Simulation summary

[SevenNet-l3i5 (machine-learned potential)] TaZrN2 in P-6: mean atomic volume = 12.4 A^3/atom
[GGA-PBE] Pb5SSe4 in Immm, +1.2% [001] uniaxial strain: average electron effective mass = 0.14 m_0
[GGA-PBEsol] W2TiGeSi5 in I4mm: near-Fermi-level density of states (DOS, window half-width ≈ 0.2 eV) = 0.235 states/eV per atom
[r²SCAN] Hg5S3SeTe in Imm2: mean atomic volume = 28.6 A^3/atom